First-principles data

HSE06+D3(BJ)//r²SCAN+rVV10 gives a single Pb adatom on monolayer MoSe2 (remark: the same calculation in r2SCAN+rVV10 missed its lab check on metal adatoms) an energy of adsorption from the free atom (negative for stable adsorption) of -1.285 eV. RPBE predicts that a single Al adatom on Cu(110) under 1.5% of biaxial compression (remark: the same calculation in r2SCAN+rVV10 missed its lab check on metal adatoms) has an energy of adsorption from the free atom (negative for stable adsorption) of -3.344 eV. r²SCAN+rVV10 predicts that a single Sb adatom on Ni(111) (remark: not checked against measurements) has an energy of adsorption from the free atom (negative for stable adsorption) of -4.206 eV. RPBE predicts that a single Co adatom on the Ta(110) surface alloy with 25 at.% Sb in the outermost layer (remark: the same calculation in r2SCAN+rVV10 missed its lab check on metal adatoms; the adatom is metastable, as it's lower once it enters or rearranges the surface; the adatom is partly embedded, or the surface buckles under it; functionals disagree on its spin; the added element's arrangement is assumed) has an energy of adsorption from the free atom (negative for stable adsorption) of -4.031 eV.